rev-vdW-DF2//r²SCAN+rVV10 run on bare Ru(0001), reaction RuO4 → RuO3* + O* at a full inhibitor layer of 2,2,6,6-tetramethyl-3,5-heptanedione (enol) (bound by Hthd → C11H19O2* + ½ H2; 1.9 per nm²), 1.57 nm² cell (remark: not checked against measurements; other bonds change too; the inhibitors move aside, over an unknown barrier) finished: ΔE, separated reactants → adsorbed products = -4.98 eV
r²SCAN+rVV10 run on clean molybdenum (110) surface, reaction [CH3O3S]* + MoO2Cl2 → Cl* + [CH3O3S]MoO2Cl* at a full inhibitor layer of methanesulfonic acid (bound by MeSO3H → CH3SO3* + ½ H2; 5.9 per nm²), supercell area of 1.54 nm² (remark: not checked against measurements; a product has no bond to the surface, and might desorb) finished: ΔE, separated reactants → adsorbed products = -0.28 eV